Simulation summary

In₆Ga₂PNAs₆ in P1 by optPBE-vdW (remark: doubtful: it includes the strain energy of another functional's geometry) => formation enthalpy -0.14 eV/atom
Fe₂Ir₅Ni₂ in C2/m by HSE (remark: not the ground state; doubtful: it includes the strain energy of another functional's geometry) => formation enthalpy -0.08 eV/atom
Sc₆Zn₇ in R3̄m by HSE (remark: doubtful: it includes the strain energy of another functional's geometry) => formation enthalpy -0.25 eV/atom
AgRh₃Ni₃Pt₂ in Cm by MS-B86bl (remark: doubtful: it includes the strain energy of another functional's geometry) => formation enthalpy 0.09 eV/atom
Nb₂W₄Mo₃ in P3̄m1 by GGA-PBEsol => formation enthalpy -0.05 eV/atom
Sc₂BiSbSe₆ in Cm by rVV10 => formation enthalpy -0.97 eV/atom
Zr₂PdZn₂ in P4/mbm by r²SCAN => formation enthalpy -0.44 eV/atom
Zr₅TiBSb₂ in Amm2 by PET-OMat-S (machine-learned potential) => formation enthalpy -0.58 eV/atom
SrZnGa in P6₃/mmc by r²SCAN => formation enthalpy -0.41 eV/atom
CoSb₂F₁₂ in P1̄ by rVV10 => formation enthalpy -2.21 eV/atom
TiSn₃S₃Se₅ in Pm, two-dimensional structure, 1 monolayer by PET-OMat-S+D3(BJ) (machine-learned potential) => formation enthalpy -0.51 eV/atom
HgZn₄S₃Te₂ in Cm by HSE => formation enthalpy -0.68 eV/atom
Hf₃TiAu₄ in Fmm2 by MACE-MPA-0 (machine-learned potential) => formation enthalpy -0.41 eV/atom
Sc₅PdGa₄ in P4/mmm by BEEF-vdW (remark: doubtful: it includes the strain energy of another functional's geometry) => formation enthalpy -0.64 eV/atom
Y2Si2O7 in P43212 by TM => formation enthalpy -3.34 eV/atom
Zr₂Pt₂Ga in C2/c by r²SCAN => formation enthalpy -1.03 eV/atom
TaWSi in P6̄2m by AM05 (remark: doubtful: it includes the strain energy of another functional's geometry) => formation enthalpy -0.49 eV/atom
Y₃Rh₂AgIn₃ in P6̄2m by r²SCAN => formation enthalpy -0.73 eV/atom
CdSbO2Cl in P21/m by r²SCAN => formation enthalpy -1.42 eV/atom
Rh₄InSe₈ in F4̄3m by BEEF-vdW (remark: doubtful: it includes the strain energy of another functional's geometry) => formation enthalpy -0.38 eV/atom
Pd3PtSn8 in Pm-3m by r2SCAN-L => formation enthalpy -0.32 eV/atom
Sb₄SSeTe₄ in Cm by LDA (remark: doubtful: it includes the strain energy of another functional's geometry) => formation enthalpy -0.14 eV/atom
PbBi₂S₄ in R3̄m by r2SCAN+rVV10 => formation enthalpy -0.56 eV/atom
LaPtGa₃ in I4mm by GGA-PBEsol => formation enthalpy -0.85 eV/atom